First-principles data

Formula & Symmetry & Functional & Result & measured \\
\hline
Rb$_4$Na$_2$Zn$_2$O$_5$ & C2/m & r2SCAN+rVV10 & crystal density 4.10 g/cm³; decomposition energy (negative if stable) 14 meV/atom; E$_{coh}$ per atom 3.24 eV atom⁻¹ & - \\
K3ZnH5 & I4/mcm & r2SCAN+rVV10 & crystal density 2.07 g/cm³; decomposition energy (negative if stable) -2 meV/atom; E$_{coh}$ per atom 2.12 eV atom⁻¹ & - \\
Ba$_4$Ti$_5$P$_2$O$_9$ & P4/mmm & r²SCAN & crystal density 5.49 g/cm³; decomposition energy (negative if stable) 22 meV/atom; E$_{coh}$ per atom 6.05 eV atom⁻¹; DOS at E$_F$ 0.23 per eV per atom & - \\
aragonite-type LaBO$_3$ & - & r2SCAN+rVV10 & crystal density 5.37 g/cm³; decomposition energy (negative if stable) -74 meV/atom; E$_{coh}$ per atom 7.21 eV atom⁻¹ & LaBO3 (high-temperature monoclinic, P21/m): density 5.06 g/cm³ (directly measured density) \\
K$_2$WCl$_6$ & I4/mmm & r2SCAN+rVV10 & crystal density 3.40 g/cm³; decomposition energy (negative if stable) -24 meV/atom; E$_{coh}$ per atom 3.70 eV atom⁻¹ & - \\
MoReO$_6$ & P4mm & GGA-PBEsol & crystal density 5.85 g/cm³; DOS at E$_F$ 0.17 per eV per atom & - \\
ScPd6In & Fm-3m & r²SCAN & crystal density 10.46 g/cm³; E$_{coh}$ per atom 4.54 eV atom⁻¹; DOS at E$_F$ 0.615 per eV per atom & - \\
CdMoTeO$_6$ & P-42$_1$m & r2SCAN+D4 & crystal density 5.69 g/cm³; decomposition energy (negative if stable) 1 meV/atom & density 5.59 g/cm³ (tetragonal, directly measured density) \\
RbTaWO$_6$ & Imma & r2SCAN+rVV10 & crystal density 6.58 g/cm³; decomposition energy (negative if stable) 9 meV/atom; E$_{coh}$ per atom 6.57 eV atom⁻¹ & - \\
NdTaO$_4$ & P2$_1$ & GGA-PBEsol & crystal density 8.17 g/cm³ & - \\
TlBC$_4$N$_4$ & I4$_1$/a & r²SCAN & crystal density 2.98 g/cm³; decomposition energy (negative if stable) 487 meV/atom; E$_{coh}$ per atom 5.58 eV atom⁻¹ & density 2.895 g/cm³ (tetragonal, calculated from X-ray cell) \\
Li3H(OH)2 & P21/m & r2SCAN+D4 & crystal density 1.21 g/cm³; decomposition energy (negative if stable) 51 meV/atom & - \\